Q: What does PET-MAD-S 1.6 (machine-learned potential) give for BaF2 in P63/mmc?
A: The formation energy from the elements is -4.1 eV per atom.
When BaF2 (Fm-3m) is measured, the formation enthalpy is -1207.1 kJ/mol (298 K).

Task: estimate the MACE-MPA-0 (machine-learned potential) result for Sc6As2PSb3 in C2/m.
Answer: formation energy from the elements -1.2 eV per atom

Q: What does N12 give for Au1 Ru2 Ti3 in No. 123?
A: The formation energy from the elements is -0.5 eV per atom.

Q: What does PET-OMAD-S (machine-learned potential) give for Pd5 Sn1 in No. 5?
A: The formation energy from the elements is -0.4 eV per atom.

Task: estimate the HSE06 hybrid DFT result for Bi1 Hf2 Sb2 Sn1 in No. 8.
Answer: formation energy from the elements -0.4 eV per atom

Q: What does BEEF-vdW give for Ir1 Pt5 in No. 12?
A: The formation energy from the elements is 0.0 eV per atom.

Q: What does r2SCAN meta-GGA give for Al1 Ru3 Ti4 in No. 123?
A: The formation energy from the elements is -0.7 eV per atom.

Task: estimate the PET-MAD-S 1.6 (machine-learned potential) result for As1 Cu1 Hg1 in No. 186.
Answer: formation energy from the elements 0.2 eV per atom

Task: estimate the SCAN result for C1 N2 Nb3 in No. 46 (remark: doubtful: it includes the strain energy of another functional's geometry).
Answer: formation energy from the elements -1.0 eV per atom

Q: What does DFT (PBEsol) give for MgPbPAs in I212121?
A: The formation energy from the elements is -0.1 eV per atom.

Q: What does rev-vdW-DF2 give for Co1 Fe2 Pt2 in No. 107 (remark: doubtful: it includes the strain energy of another functional's geometry)?
A: The formation energy from the elements is -0.1 eV per atom.

Task: estimate the MACE-MPA-0 (machine-learned potential) result for Au5 W1 in No. 65.
Answer: formation energy from the elements 0.4 eV per atom

Q: What does DFT (PBEsol) give for B1 Na1 Rh3 in No. 191?
A: The formation energy from the elements is 0.0 eV per atom.

Task: estimate the rVV10 result for LaBrI2 in Cmcm.
Answer: formation energy from the elements -2.1 eV per atom

Task: estimate the BEEF-vdW result for Sc4Te7Se in Cm.
Answer: formation energy from the elements -1.0 eV per atom

Task: estimate the LAK result for C4 Nb2 Si1 Ti1 in No. 156 (remark: doubtful: it includes the strain energy of another functional's geometry).
Answer: formation energy from the elements -0.1 eV per atom